Computed values

Crystal & Symmetry & System & Functional & Remark & Result & lab value \\
\hline
KO$_4$Cl & - & (001)-oriented film, about 7 Å thick & RPBE & - & conduction band minimum below the vacuum level 1.86 eV & - \\
WC-type NbN & - & (11-20) face, 7.4 Å film & GGA-PBE & - & electronic density of states near the Fermi level (within about 0.2 eV) 0.574 states/eV per atom & - \\
GeSiS4 & I-4 & Ga substituting for Ge, 1 in 5 & GGA-PBE & doubtful: the moment doesn't fit the electron count, so bands are partly filled on this k-mesh & total magnetization of the cell 0.658 μB; largest local spin magnetic moment μ$_{spin}$ 0.048 μB & - \\
Ta2TiC3 & P-3m1 & (10-10) surface, 8.2 Å film & GGA-PBE & - & average nearest-neighbour interatomic distance 2.068 angstrom; slab thickness between the outermost nuclei 6.888 angstrom; minimum distance between any two atoms 2.013 angstrom & - \\
chalcostibite CuSbS$_2$ & Pnma, orthorhombic & (1 0 0) face, 9.0 Å film & GGA-PBEsol & - & valence band maximum below the vacuum level 5.13 eV & CuSbS2 (Pnma): ionisation energy = 4.98 eV (thermally treated, after in vacuo surface cleaning, residual Na and oxide, XPS) \\
Pt2SSe2Te & Pm & Sb substituting for Te, 1 in 4 & optB88-vdW & doubtful: it relaxed to a cell whose proportions differ from the given one's by over 8% & substitution energy 0.19 eV & - \\
guanajuatite (Bi$_2$Se$_3$) & - & (1 0 0) face, 11.7 Å film & HSE06@PBE & - & conduction band minimum below the vacuum level 4.19 eV & - \\
rutile HfO$_2$ & - & (0 0 1) face, 6.4 Å film & HSE06@PBE & - & calculated band gap E$_g$ 5.84 eV & bulk HfO2 (phase not stated): band gap = 5.65 eV (300 K) \\
Fe$_3$NiAsP & Pmn2$_1$, orthorhombic & - & MACE-MPA-0 (machine-learned potential) & - & cell volume per atom 11.8 Å^3/atom & - \\
HInO2 & Pmn21 & (100) surface, 5.0 Å film & GGA-PBE & - & surface formation energy 1.19 J/m2 & - \\
RbAlO$_2$ & Pna2$_1$, orthorhombic & (1 0 0) face, 8.5 Å film & GGA-PBEsol & - & calculated band gap E$_g$ 2.06 eV & - \\
InGaSeTe & R3m, rhombohedral & two-dimensional crystal, 1 layer & r²SCAN+rVV10 & doubtful & valence band maximum below the vacuum level 5.16 eV & - \\
TlAlSSe & R3m & (11-20) surface, 3.7 Å film & GGA-PBEsol & - & conduction band minimum below the vacuum level 4.12 eV & - \\
Bi$_3$SbTe$_6$ & Cm, monoclinic & - & r²SCAN+D3(BJ) & - & lattice parameter along the a axis 21.04 angstrom; unit-cell parameter b 4.362 angstrom; lattice parameter c 7.566 angstrom; ρ$_{calc}$ 7.296 g/cm3; average nearest-neighbour interatomic distance 3.059 angstrom; conventional unit-cell parameter β 96.85 degrees & - \\
In$_5$AlN$_6$ & R3, rhombohedral & neutral In vacancy (site 1 of 3), 24-atom cell & GGA-PBEsol & doubtful & largest local spin magnetic moment μ$_{spin}$ 0.474 μB & - \\
ZrO$_2$ & - & (101)-oriented film, about 15 Å thick & r²SCAN+D3(BJ) & - & conduction band minimum below the vacuum level 2.91 eV & - \\